Computed values

Calculations on Cd4SSe2Te (No. 160) with MACE-MPA-0 (machine-learned potential) yield a minimum optical phonon frequency ω_min at the Γ point (imaginary modes negative) of 26.11 1/cm.
Calculations on Pb4CdSe2Te3 (No. 160) with HISS yield a computed minimum direct band gap of 1.301 eV and an orientationally averaged effective hole mass (harmonic average) of 0.247 mₑ.
Calculations on CuHg2BSe2S2 (Pmn21) with r2SCAN yield a volume of 21.0 A^3/atom.
With PBEsol+DMFT, we obtain for Na2MoF5 (P4/mmm) (remark: not the ground state) a largest long-lived d-shell local moment in the paramagnetic state of 2.825 μB and an instantaneous d-shell moment (maximum over sites) of 2.909 μB.